DFT results

O-covered Mo(110) (0.50 ML, threefold sites, 2×1), surface Mo atom (bonded to O and 10 Mo, and to C of the adsorbate; 1.0 Å below the adsorbate-free surface's top heavy atom) beside intact adsorbed CO, coverage 0.89 per nm²
functional: RPBE ΔSCF on r²SCAN+rVV10 geometries
Mo 3d5/2 core-level binding energy relative to EF (calibrated against one experimental peak): 228.01 eV
Mo 3d5/2 BE shift from the substrate signal: 0.11 eV